SiO₂ (P3₂21), at a pressure of 9 GPa | PBE+D3(BJ) (remark: doubtful: it includes the strain energy of another functional's geometry) | enthalpy difference with respect to the rutile structure 150.1 meV atom⁻¹